Formula & Symmetry & Method & Net magnetic moment [μB/atom] \\
\hline
Mo₂O₄Zn & Ima2 & DFT (r2SCAN) & 0.00 \\